Simulation summary

- MnNi7As2 [I4/mmm]: r²SCAN total magnetic moment per atom 0.00 μB per atom
- Ti2ZnO [Cmcm]: r²SCAN (remark: the magnetic order is undecided) total magnetic moment per atom 0.00 μB per atom
- NaTaN2 [R-3m]: r²SCAN+rVV10 total magnetic moment per atom 0.00 μB per atom
- K3AlTe3 [P21/c]: r²SCAN total magnetic moment per atom 0.00 μB per atom
- LaRh3Ga2 [P6/mmm]: r²SCAN total magnetic moment per atom 0.00 μB per atom
- Mn3(PO4)2 [P21/c]: r²SCAN+U (remark: the magnetic order is undecided) total magnetic moment per atom 0.38 μB per atom
- Bi5Al2O12 [C2/m]: r²SCAN (remark: the magnetic order is undecided) total magnetic moment per atom 0.05 μB per atom
- K2Th2Se5 [Cmcm]: r²SCAN+rVV10 total magnetic moment per atom 0.00 μB per atom
- Th2Ir2Si [C2/c]: r²SCAN total magnetic moment per atom 0.00 μB per atom
- NbMoNi6 [Pmm2]: r²SCAN total magnetic moment per atom 0.00 μB per atom
- Ag2HgSiTe4 [I-4]: r²SCAN+rVV10 total magnetic moment per atom 0.00 μB per atom
- Pb15Zr16GeO48 [Imm2]: HSE06 total magnetic moment per atom 0.00 μB per atom
- C2H6O2Se [C2/c]: r²SCAN+rVV10 total magnetic moment per atom 0.00 μB per atom
- SmTaB4 [Pbam]: r²SCAN+rVV10 (remark: 4f moments left out) total magnetic moment per atom 0.00 μB per atom
- Ca2Ga2O2Se3 [P-3m1]: PBE0 total magnetic moment per atom 0.00 μB per atom
- TlTeS [P21/c]: r²SCAN+rVV10 total magnetic moment per atom 0.00 μB per atom
- Y2Ni2Ag [Cmmm]: r²SCAN total magnetic moment per atom 0.00 μB per atom
- SnV4O12 [P2/c]: HSE06 total magnetic moment per atom 0.00 μB per atom
- perovskite TmCoO3: r²SCAN+rVV10 (remark: 4f moments left out) total magnetic moment per atom 0.00 μB per atom
- Sr3MoO6 [R-3]: r²SCAN total magnetic moment per atom 0.00 μB per atom
- Na2Hf(OH)6 [R-3]: r²SCAN+rVV10 total magnetic moment per atom 0.00 μB per atom
- CaCrSi2O6 [C2/c]: r²SCAN total magnetic moment per atom 0.00 μB per atom
- Na2AsSe2S [C2/m]: vdW-DF3-opt2 total magnetic moment per atom 0.00 μB per atom
- TaAlB4 [P6/mmm]: GGA-PBEsol total magnetic moment per atom 0.00 μB per atom